PBEsol gives HfSnSO (P3m1, #156) a volume of 18.0 Å3/atom.
PBEsol gives InGaAlN3 (Cm, #8) (remark: doubtful) a static relative permittivity of 10.9.
PBE0@PBE gives CdZn3S2Te2 (Cmm2, #35) (under uniaxial strain of +1.5% in the [001] direction, other dimensions fixed) a calculated minimum direct band gap of 2.157 eV.
MACE-MPA-0 (machine-learned potential) predicts that In4AlAs5 (I-4m2, #119) (uniaxial strain ε = -1.6% along [100]) has an E_strained − E_unstrained of 1.463 meV/atom and a σ (uniaxial, tension positive) of -1.029 GPa.